DFT results

* two-atom system of uncharged Mg and Cd in free space, state: lowest found, energy reference: free atoms: scalar-relativistic PBE0 (remark: not checked against measurements) interaction energy (0.2 Å apart) 10387.9 eV, interaction energy (0.25 Å apart) 6380.8 eV, interaction energy (0.3 Å apart) 4206.1 eV, interaction energy (0.35 Å apart) 2935.7 eV, interaction energy (0.4 Å apart) 2098.9 eV, interaction energy (0.45 Å apart) 1512.0 eV
* two-atom system of uncharged Pd and Ba in free space, state: lowest found, energy reference: free atoms: scalar-relativistic CCSD(T) (remark: not checked against measurements) interaction energy (2.2 Å apart) -2.205 eV
* two-atom system of uncharged Ba and Bi in free space, state: lowest found, energy reference: free atoms: scalar-relativistic MP2 (remark: not checked against measurements) interaction energy (1 Å apart) 407.1 eV, interaction energy (1.1 Å apart) 268.7 eV
* two-atom system of uncharged Mg and Y in free space, state: lowest found, energy reference: free atoms: scalar-relativistic ωB97M-V (remark: not checked against measurements) interaction energy (1.8 Å apart) 7.152 eV, interaction energy (2 Å apart) 4.159 eV, interaction energy (2.2 Å apart) 2.421 eV, interaction energy (2.4 Å apart) 1.423 eV, interaction energy (2.6 Å apart) 0.836 eV, interaction energy (2.8 Å apart) 0.365 eV
* two-atom system of uncharged Na and Ca in free space, state: lowest found, energy reference: free atoms: scalar-relativistic CCSD(T) (remark: not checked against measurements) interaction energy (1.5 Å apart) 11.34 eV, interaction energy (1.6 Å apart) 8.449 eV, interaction energy (1.8 Å apart) 5.085 eV, interaction energy (2 Å apart) 3.325 eV, interaction energy (2.2 Å apart) 2.184 eV, interaction energy (2.4 Å apart) 1.364 eV
* isolated neutral Al–Al diatomic system, state: lowest found, energy reference: free atoms: scalar-relativistic MP2 (remark: not checked against measurements) interaction energy (0.1 Å apart) 12488.3 eV, interaction energy (0.125 Å apart) 8770.0 eV, interaction energy (0.15 Å apart) 6474.0 eV, interaction energy (0.2 Å apart) 3829.9 eV, interaction energy (0.25 Å apart) 2413.7 eV, interaction energy (0.3 Å apart) 1602.1 eV
* two-atom system of uncharged Xe and Bi in free space, state: lowest found, energy reference: free atoms: scalar-relativistic Hartree-Fock (remark: not checked against measurements; lacks spin-orbit coupling, which matters here) interaction energy (1.2 Å apart) 183.4 eV, interaction energy (1.3 Å apart) 126.7 eV, interaction energy (1.4 Å apart) 89.31 eV, interaction energy (1.5 Å apart) 63.85 eV, interaction energy (1.6 Å apart) 46.10 eV, interaction energy (1.8 Å apart) 24.51 eV
* two-atom system of uncharged Zn and Pb in free space, state: lowest found, energy reference: free atoms: scalar-relativistic PBE0 (remark: not checked against measurements; lacks spin-orbit coupling, which matters here) interaction energy (1.8 Å apart) 5.723 eV, interaction energy (2 Å apart) 1.922 eV, interaction energy (2.2 Å apart) 0.261 eV, interaction energy (2.4 Å apart) -0.410 eV
* two-atom system of uncharged I and Cs in free space, state: lowest found, energy reference: free atoms: scalar-relativistic Hartree-Fock (remark: not checked against measurements) interaction energy (1.4 Å apart) 90.24 eV, interaction energy (1.5 Å apart) 65.85 eV, interaction energy (1.6 Å apart) 48.49 eV, interaction energy (1.8 Å apart) 26.50 eV, interaction energy (2 Å apart) 14.31 eV, interaction energy (2.2 Å apart) 6.734 eV
* two-atom system of uncharged Nb and Cs in free space, state: lowest found, energy reference: free atoms: scalar-relativistic ωB97M-V (remark: not checked against measurements) interaction energy (0.35 Å apart) 8588.0 eV, interaction energy (0.4 Å apart) 5909.1 eV, interaction energy (0.45 Å apart) 4253.8 eV, interaction energy (0.5 Å apart) 3165.6 eV, interaction energy (0.6 Å apart) 1820.6 eV, interaction energy (0.7 Å apart) 1061.0 eV
* two-atom system of uncharged Ga and Sr in free space, state: lowest found, energy reference: free atoms: scalar-relativistic ωB97M-V (remark: not checked against measurements) interaction energy (0.25 Å apart) 11905.5 eV, interaction energy (0.3 Å apart) 7643.3 eV, interaction energy (0.35 Å apart) 5125.6 eV, interaction energy (0.4 Å apart) 3583.0 eV, interaction energy (0.45 Å apart) 2553.4 eV, interaction energy (0.5 Å apart) 1870.9 eV
* isolated neutral Na–Na diatomic system, state: lowest found, energy reference: free atoms: scalar-relativistic ωB97M-V (remark: not checked against measurements) interaction energy (0.8 Å apart) 92.08 eV, interaction energy (0.9 Å apart) 56.13 eV, interaction energy (1 Å apart) 34.19 eV, interaction energy (1.1 Å apart) 21.11 eV, interaction energy (1.2 Å apart) 13.29 eV, interaction energy (1.3 Å apart) 8.559 eV
* an isolated pair of neutral Zn and Rh atoms, lowest electronic state found, relative to the separate atoms: scalar-relativistic CCSD(T) (remark: not checked against measurements) interaction energy (0.6 Å apart) 1079.2 eV, interaction energy (0.7 Å apart) 598.8 eV, interaction energy (0.8 Å apart) 355.0 eV, interaction energy (0.9 Å apart) 219.5 eV, interaction energy (1 Å apart) 138.0 eV, interaction energy (1.1 Å apart) 87.22 eV
* two-atom system of uncharged S and Y in free space, state: lowest found, energy reference: free atoms: scalar-relativistic CCSD(T) (remark: not checked against measurements) interaction energy (0.2 Å apart) 11401.3 eV, interaction energy (0.25 Å apart) 6981.8 eV, interaction energy (0.3 Å apart) 4557.7 eV, interaction energy (0.35 Å apart) 3153.5 eV, interaction energy (0.4 Å apart) 2281.2 eV, interaction energy (0.45 Å apart) 1658.5 eV
* two-atom system of uncharged Cr and Zr in free space, state: lowest found, energy reference: free atoms: scalar-relativistic PBE0 (remark: not checked against measurements) interaction energy (1.2 Å apart) 34.90 eV, interaction energy (1.3 Å apart) 19.86 eV, interaction energy (1.4 Å apart) 10.86 eV, interaction energy (1.5 Å apart) 5.420 eV, interaction energy (1.6 Å apart) 2.378 eV, interaction energy (1.8 Å apart) -0.143 eV
* two-atom system of uncharged Be and Ba in free space, state: lowest found, energy reference: free atoms: scalar-relativistic r2SCAN (remark: not checked against measurements) interaction energy (1.5 Å apart) 9.293 eV, interaction energy (1.6 Å apart) 6.578 eV, interaction energy (1.8 Å apart) 3.359 eV, interaction energy (2 Å apart) 1.531 eV, interaction energy (2.2 Å apart) 0.495 eV, interaction energy (2.4 Å apart) -0.033 eV